{"compound": "a regular Si-Si bond with added N near the interface of SiO2 on Si0.75Ge0.25(001) strained to Si", "system": "1.6 Å into the Si0.75Ge0.25 from interface 1", "method": "HSE", "remark": "one site in one model; its rebonding leaves an atom further out short of a bond; this method missed its lab check", "isotropic Ge-73 hyperfine coupling constant of the atom with the largest spin density, charge state 0 [MHz]": -167.8}
{"compound": "Ge dangling bond backed by two Ge and one O, with the dangling-bond Ge swapped for Al, near the GeO2 interface on Ge(001)", "system": "located in Ge, interface 1 at a distance of 0.8 Å", "method": "HSE", "remark": "one site in one model; the defect moves or rebonds away from this site; this method missed its lab check", "isotropic Ge-73 hyperfine coupling constant of the atom with the largest spin density, charge state -1 [MHz]": -8.6}